DFT results

Compound  Space group  Theory  Crystallographic density Dx [g/cc]  Decomposition energy ΔEd (compound minus competing phases) [meV/atom]  Cohesive energy of the solid [eV per atom]
LaMg2AsS5  P-1  r2SCAN+rVV10  3.68  72  4.38